| Compound | Case | Method | Remark | Result |
|---|---|---|---|---|
| TiSi2(001) (Strukturbericht C54, clean surface) | surface Ti atom (bonded to 8 Si, and to Cl of the adsorbate; 0.1 Å above the adsorbate-free surface's top heavy atom; one of 2 alike) beside intact adsorbed WCl5, at a coverage of 0.64/nm² | r²SCAN ΔSCF on r²SCAN+rVV10 geometries | its lab check passed, but had no case like this; the thin slab distorts; the surface is metastable, as it has a lower form; its calibration, in a metal, may not carry over; at best metastable, as a reacted form is lower | core-level Ti 2p3/2 binding energy (from the Fermi level, calibrated to one measured line) 454.05 eV |
| clean TiN(100) | surface Ti atom (bonded to 5 N, and to Br of the adsorbate; level with the adsorbate-free surface's top heavy atom; one of 4 alike) beside intact adsorbed TiBr4, at a coverage of 0.86/nm² | PBEsol ΔSCF on r²SCAN+rVV10 geometries | its lab check passed, but had no case like this; its calibration, in a metal, may not carry over | core-level Ti 2p3/2 binding energy (from the Fermi level, calibrated to one measured line) 454.86 eV |
| hydroxylated anatase TiO2(001) slab with 4.7 terminally bound OH per nm² of surface | Ti atom (in C4H11O3Ti; bonded to 3 O, and to 2 O of the surface) of the adsorbed product of the step O-Ti(OEt)3* + H2O → O-Ti(OH)(OEt)2* + EtOH (earlier: Ti(OEt)4 monomer binds at O-H and loses OEt as EtOH), at a coverage of 0.78/nm² | HSE06 ΔSCF on r²SCAN+rVV10 geometries | its lab check passed, but had no case like this; the real surface's full reconstruction is left out; its calibration, in a metal, may not carry over; the product may have lower forms; less sure for a transition metal in a compound | core-level Ti 2p3/2 binding energy (from the vacuum level of the adsorbate-free surface, calibrated to one measured line) 463.03 eV |
| bare Ti(0001) | surface Ti atom (bonded to 9 Ti, and to S of the adsorbate; 0.2 Å above the adsorbate-free surface's top heavy atom; one of 2 alike) beside reacted EtSH (split into C2H5S (on Ti) and H (on Ti)), coverage 0.84 per nm² | RPBE ΔSCF on r²SCAN+rVV10 geometries | its lab check passed, but had no case like this; other products may be lower | core-level Ti 2p3/2 binding energy (from the Fermi level, calibrated to one measured line) 453.83 eV; core-level Ti 2p3/2 binding-energy shift (relative to the substrate's own line) 0.10 eV |